| Formula | Theory | Remark | Result |
|---|---|---|---|
| C2/c Nb2O5(001) on Pnnm RuSb2(010) | r²SCAN+rVV10 | - | W_sep 0.302 J/m2; shortest nearest-neighbour distance across the interface 2.09 Å; interface dipole Δ 0.463 eV |
| film of MgPSe3 (0001) [R-3] on MoTe2 (0001) [P63/mmc] | r²SCAN+rVV10 | - | W_sep 0.305 J/m2; shortest nearest-neighbour distance across the interface 3.97 Å; interface dipole Δ -0.128 eV |
| film of RuSi (110) [P213] on SnO2 (100) [P42/mnm] | r²SCAN+rVV10 | - | W_sep 2.25 J/m2; shortest nearest-neighbour distance across the interface 1.63 Å; interface dipole Δ -0.697 eV |
| film of Sr2TiO4 (001) [I4/mmm] on K2HgO2 (001) [I4/mmm] | r²SCAN+rVV10 | - | W_sep 0.965 J/m2; shortest nearest-neighbour distance across the interface 2.46 Å; interface dipole Δ 1.98 eV |
| film of Te3SeO8 (001) [P-1] on GaAs (110) [F-43m] | r²SCAN+rVV10 | - | W_sep 0.204 J/m2; shortest nearest-neighbour distance across the interface 1.97 Å; interface dipole Δ -0.936 eV |
| P4/nmm LaOF(100) on I-42d AgAlSe2(101) | r²SCAN+rVV10 | - | W_sep 0.882 J/m2; shortest nearest-neighbour distance across the interface 1.72 Å; interface dipole Δ -1.73 eV |
| film of Pd (100) [Fm-3m] on LaPt2 (100) [Fd-3m], lattice match 2 | r²SCAN+rVV10 | - | W_sep 3.70 J/m2; shortest nearest-neighbour distance across the interface 2.74 Å; contact potential difference 1.19 eV |
| Pm-3m SrHg(100) on R-3m MgAl2Se4(0001), fit 2 | r²SCAN+rVV10 | this method failed a lab check: work of separation | W_sep 0.334 J/m2 |